DFT results

| formula | space group | case | method | remark | result | experiment |
|---|---|---|---|---|---|---|
| orthorhombic Mo4IrPt2Ni | Amm2, no. 38 | - | r²SCAN | - | theoretical energy gap 0.00 eV | - |
| In2GaSe2S | P3m1 | Br substituting for Se (site 2 of 4), 1 in 16 | HSE06+D3(BJ) | - | theoretical energy gap between occupied and unoccupied states 0.000 eV | - |
| trigonal Ba3Hf2ZrO9 | P-3m1, no. 164 | Nb(Hf), on 1 of 6 sublattice sites | HSE06 | - | theoretical largest energy gap near the Fermi level 3.589 eV; theoretical energy gap between occupied and unoccupied states 0.714 eV; net μ_spin per cell 1 μ_B; largest local spin magnetic moment μ_spin 0.676 μ_B | - |
| tetragonal La2AgSn2 | P4/mbm, no. 127 | - | r²SCAN | - | volume per atom 29.2 Å^3/atom | - |
| rhombohedral AgTlO2 | R-3m, no. 166 | Au(Ag), 25% Au-doped | HSE06 | - | N(E) within ~0.4 eV of E_F 0.042 states/eV per atom | - |
| Ti2GaC MAX phase | - | Mn(Ga), on 1 of 8 sublattice sites | HSE06 | - | N(E) within ~0.4 eV of E_F 0.299 states/eV per atom; degree of spin polarisation around E_F 4.72 %; net μ_spin per cell 4.192 μ_B; largest local spin magnetic moment μ_spin 4.475 μ_B | - |
| orthorhombic SbAsTe3 | Pnma, no. 62 | 2D slab, 1-layer | rVV10 | - | ionization energy 5.07 eV | - |
| Ga4GeSb2Te | I-42m | (100) surface, 15.1 Å film | N12 | - | theoretical minimum direct band gap 0.389 eV | - |
| orthorhombic Lu3NiGa2InGe2 | Amm2, no. 38 | - | r²SCAN | - | volume per atom 19.1 Å^3/atom | - |
| monoclinic TaMo3ReS10 | Cm, no. 8 | 2D slab, 2 ML | HSE12s | - | theoretical minimum direct band gap 1.112 eV | - |
| rhombohedral Pd3Te2(0001) | R32, no. 155 | t_film = 10.6 Å | HISS | - | theoretical energy gap 0.00 eV | - |
| DyAl3 | - | (111) film, about 7 Å thick, with Li for the outermost Dy | PBEsol | - | average nearest-neighbor distance 2.856 angstrom; distance between the outermost atomic planes 4.769 angstrom; first-neighbor distance from a substitutional site to the film's host atoms 2.937 angstrom | - |
| tetragonal Sr2PtZn3Ge4 | P-4m2, no. 115 | neutral Pt(Ge) (site 1 of 3), periodic cell with 30 atoms | PBEsol | - | N(E) within ~0.4 eV of E_F 0.372 states/eV per atom | - |
| Nb4SnC2P | P-6m2 | - | SevenNet-l3i5 (machine-learned potential) | - | lowest zone-centre optic mode frequency (negative when imaginary) 66.09 cm-1 | - |
| CaSc2Zn9 | C2/m | (100) surface, 4.3 Å film | PBEsol | - | N(E) within ~0.2 eV of E_F 0.942 states/eV per atom | - |
| orthorhombic Rb2PdSSe | Cmc21, no. 36 | - | r2SCAN+D3(BJ)-ATM | doubtful | direction-averaged hole mass m_h (harmonic mean) 1.482 m_e | - |
| monoclinic Zr2Pt2TeS2Se5 | Pm, no. 6 | - | LDA | - | N(E) within ~0.4 eV of E_F 0.183 states/eV per atom | - |
| ZnSe | - | Cd(Zn), on 1 of 27 sublattice sites | HSE06 | - | theoretical largest energy gap near the Fermi level 2.342 eV; theoretical energy gap between occupied and unoccupied states 2.342 eV | undoped ZnSe (F-43m): band gap = 2.58 eV (298 K, direct) |
| hexagonal Ta2Ni3Zn(10-10) | P63/mmc, no. 194 | t_film = 4.2 Å | SevenNet-0 (machine-learned potential) | - | surface energy per unit area 2.16 J m-2 | - |
| tetragonal Mg3SnSe4(100) | I-42m, no. 121 | t_film = 6.1 Å | HSEsol | - | theoretical minimum direct band gap 1.739 eV | - |
| orthorhombic TiW3(010) | Immm, no. 71 | t_film = 6.6 Å | SevenNet-0 (machine-learned potential) | - | surface energy per unit area 3.47 J m-2 | - |
| Rb2NaAsF6 | Fm-3m | neutral Na vacancy, 40-atom cell | PBEsol | - | average nearest-neighbor outward relaxation at the defect site 0.092 angstrom; largest displacement of a host atom 0.094 angstrom | - |
| tetragonal VPd2Cu | P4/mmm, no. 123 | - | PBEsol | - | volume per atom 13.3 Å^3/atom | - |
| Zn7S4Se3 | R3m | - | r²SCAN | - | a-axis length 3.891 angstrom; unit-cell edge length c 66.96 angstrom | - |